DFT results

* diamond-cubic germanium, substitutional S dopant paired with a monovacancy, energetically preferred configuration in each charge state: HSE06 hybrid DFT min eig(Pij), elastic dipole tensor, q = +1, EF − E_VBM = 0 (positive for expansion) -17.8 eV, second-largest principal value of the elastic dipole tensor Pij at q = +1 with the Fermi level at the valence band edge (positive sign for expansion) -6.5 eV, maximum eigenvalue of the elastic dipole tensor Pij for q = +1 and EF = E_VBM (positive = expansive) 4.3 eV
* c-boron nitride, Br in an interstitial position, most stable configuration on the diffusion path: DFT (PBEsol) (remark: not checked against measurements) min eig(Pij), elastic dipole tensor, q = +1, EF − E_VBM = 0 (positive for expansion) 43.1 eV, second-largest principal value of the elastic dipole tensor Pij at q = +1 with the Fermi level at the valence band edge (positive sign for expansion) 46.7 eV, maximum eigenvalue of the elastic dipole tensor Pij for q = +1 and EF = E_VBM (positive = expansive) 77.2 eV
* α-quartz GeO2 in P3121, interstitial B, in the lowest form on its migration path: HSE06 hybrid DFT (remark: depends on the cell's size; a rival form or path lies close; not checked against measurements) min eig(Pij), elastic dipole tensor, q = +3, EF − E_VBM = 0 (positive for expansion) -10.7 eV, second-largest principal value of the elastic dipole tensor Pij at q = +3 with the Fermi level at the valence band edge (positive sign for expansion) -3.4 eV, maximum eigenvalue of the elastic dipole tensor Pij for q = +3 and EF = E_VBM (positive = expansive) 0.2 eV
* wurtzite GaN in P63mc, Ge on Ga's site next to Mg on Ga's site, in its lowest form at each charge: DD-r2SCAN (remark: not checked against measurements) lowest principal elastic dipole moment at charge 0 (positive sign: defect expands the lattice) 1.0 eV, intermediate eigenvalue of the elastic dipole tensor in charge state 0 (positive for lattice expansion) 2.1 eV, maximum eigenvalue of the elastic dipole tensor Pij for q = 0 (positive = expansive) 3.0 eV
* wurtzite aluminum nitride, C-for-N substitution paired with a Ga-for-Al substitution, energetically preferred configuration in each charge state: r2SCAN meta-GGA (remark: not checked against measurements) lowest principal elastic dipole moment at charge 0 (positive sign: defect expands the lattice) 3.8 eV, intermediate eigenvalue of the elastic dipole tensor in charge state 0 (positive for lattice expansion) 8.9 eV, maximum eigenvalue of the elastic dipole tensor Pij for q = 0 (positive = expansive) 9.6 eV
* baddeleyite-type hafnia, Sc-for-Hf substitution paired with a Si-for-Hf substitution, energetically preferred configuration in each charge state: HSE06 hybrid DFT (remark: not checked against measurements) min eig(Pij), elastic dipole tensor, q = -1, EF − E_VBM = 0 (positive for expansion) -17.4 eV, second-largest principal value of the elastic dipole tensor Pij at q = -1 with the Fermi level at the valence band edge (positive sign for expansion) 1.9 eV, maximum eigenvalue of the elastic dipole tensor Pij for q = -1 and EF = E_VBM (positive = expansive) 8.9 eV
* theta-aluminum oxide in C2/m, Hf-for-Al substitution paired with a Mg-for-Al substitution, energetically preferred configuration in each charge state: DD-r2SCAN (remark: the supercell may bias an open shell's anisotropy; not checked against measurements) min eig(Pij), elastic dipole tensor, q = +1, EF − E_VBM = 0 (positive for expansion) 18.7 eV, second-largest principal value of the elastic dipole tensor Pij at q = +1 with the Fermi level at the valence band edge (positive sign for expansion) 24.8 eV, maximum eigenvalue of the elastic dipole tensor Pij for q = +1 and EF = E_VBM (positive = expansive) 27.3 eV
* 4H-SiC in P63mc, Mg on Si's site next to vanadium (V, which isn't a vacancy) on Si's site, in its lowest form at each charge: DD-r2SCAN (remark: not checked against measurements) min eig(Pij), elastic dipole tensor, q = -2, EF − E_VBM = 0 (positive for expansion) 12.0 eV, second-largest principal value of the elastic dipole tensor Pij at q = -2 with the Fermi level at the valence band edge (positive sign for expansion) 18.6 eV, maximum eigenvalue of the elastic dipole tensor Pij for q = -2 and EF = E_VBM (positive = expansive) 22.1 eV
* bixbyite In2O3 in Ia-3, C on O's site next to Sn on In's site, in its lowest form at each charge: DD-r2SCAN (remark: the supercell may bias an open shell's anisotropy; not checked against measurements) lowest principal elastic dipole moment at charge 0 (positive sign: defect expands the lattice) 2.5 eV, intermediate eigenvalue of the elastic dipole tensor in charge state 0 (positive for lattice expansion) 3.0 eV, maximum eigenvalue of the elastic dipole tensor Pij for q = 0 (positive = expansive) 6.0 eV
* zinc-blende gallium phosphide, Se-for-P substitution paired with a P-site vacancy, most stable configuration on the diffusion path: HSE06 hybrid DFT (remark: a rival form or path lies close; not checked against measurements) min eig(Pij), elastic dipole tensor, q = -2, EF − E_VBM = 0 (positive for expansion) -10.4 eV, second-largest principal value of the elastic dipole tensor Pij at q = -2 with the Fermi level at the valence band edge (positive sign for expansion) 4.5 eV, maximum eigenvalue of the elastic dipole tensor Pij for q = -2 and EF = E_VBM (positive = expansive) 4.6 eV
* α-quartz SiO2 in P3221, S on O's site next to S on O's site, in its lowest form at each charge: DD-r2SCAN (remark: the supercell may bias an open shell's anisotropy; not checked against measurements) min eig(Pij), elastic dipole tensor, q = +1, EF − E_VBM = 0 (positive for expansion) 0.1 eV, second-largest principal value of the elastic dipole tensor Pij at q = +1 with the Fermi level at the valence band edge (positive sign for expansion) 3.7 eV, maximum eigenvalue of the elastic dipole tensor Pij for q = +1 and EF = E_VBM (positive = expansive) 15.7 eV
* diamond cubic Si in Fd-3m, Sb on Si's site next to a vacancy of Si, in its lowest form at each charge: r2SCAN meta-GGA (remark: the spin is unsure) min eig(Pij), elastic dipole tensor, q = -1, EF − E_VBM = 0 (positive for expansion) -21.6 eV, second-largest principal value of the elastic dipole tensor Pij at q = -1 with the Fermi level at the valence band edge (positive sign for expansion) 0.9 eV, maximum eigenvalue of the elastic dipole tensor Pij for q = -1 and EF = E_VBM (positive = expansive) 0.9 eV
* ordered Hf0.5Zr0.5O2 in Pc, Al-for-Zr substitution paired with an Y-for-Hf substitution, ordered phase of the alloy, minimum-energy defect configuration at each q: DD-r2SCAN (remark: not checked against measurements) min eig(Pij), elastic dipole tensor, q = -2, EF − E_VBM = 0 (positive for expansion) -0.7 eV, second-largest principal value of the elastic dipole tensor Pij at q = -2 with the Fermi level at the valence band edge (positive sign for expansion) 3.2 eV, maximum eigenvalue of the elastic dipole tensor Pij for q = -2 and EF = E_VBM (positive = expansive) 16.8 eV
* sphalerite zinc selenide, Li-for-Zn substitution paired with a N-for-Se substitution, energetically preferred configuration in each charge state: DD-r2SCAN (remark: the pair may not be bound; not checked against measurements) min eig(Pij), elastic dipole tensor, q = -2, EF − E_VBM = 0 (positive for expansion) -11.2 eV, second-largest principal value of the elastic dipole tensor Pij at q = -2 with the Fermi level at the valence band edge (positive sign for expansion) -11.2 eV, maximum eigenvalue of the elastic dipole tensor Pij for q = -2 and EF = E_VBM (positive = expansive) -9.7 eV
* rutile SnO2 in P42/mnm, N on O's site next to Nb on Sn's site, in its lowest form at each charge: r2SCAN meta-GGA (remark: not checked against measurements) lowest principal elastic dipole moment at charge 0 (positive sign: defect expands the lattice) -1.4 eV, intermediate eigenvalue of the elastic dipole tensor in charge state 0 (positive for lattice expansion) -0.3 eV, maximum eigenvalue of the elastic dipole tensor Pij for q = 0 (positive = expansive) 2.3 eV
* monoclinic zirconium dioxide, Nb-for-Zr substitution paired with the O self-interstitial, energetically preferred configuration in each charge state: r2SCAN meta-GGA (remark: not checked against measurements) min eig(Pij), elastic dipole tensor, q = -1, EF − E_VBM = 0 (positive for expansion) -6.6 eV, second-largest principal value of the elastic dipole tensor Pij at q = -1 with the Fermi level at the valence band edge (positive sign for expansion) -4.2 eV, maximum eigenvalue of the elastic dipole tensor Pij for q = -1 and EF = E_VBM (positive = expansive) 4.0 eV
* hexagonal La2O3 in P-3m1, Hf on La's site next to a vacancy of La, in its lowest form at each charge: r2SCAN meta-GGA (remark: not checked against measurements) lowest principal elastic dipole moment at charge 0 (positive sign: defect expands the lattice) 0.8 eV, intermediate eigenvalue of the elastic dipole tensor in charge state 0 (positive for lattice expansion) 4.8 eV, maximum eigenvalue of the elastic dipole tensor Pij for q = 0 (positive = expansive) 6.4 eV